Simulation summary

PBE+U gives 2H-CuGaO2 [P6_3/mmc] (remark: doubtful: it includes the strain energy of another functional's geometry) an energy relative to the Cmmm (form 1) structure of -215.3 meV/atom. CHGNet 0.3.0 (machine-learned potential) predicts that O8Ti3V [P6_3mc] has an energy relative to the Cmmm (form 1) structure of 69.18 meV/atom. PBE gives MgZnO2 [R-3m] (remark: doubtful: it includes the strain energy of another functional's geometry) an energy relative to the Cmmm (form 1) structure of 24.24 meV/atom.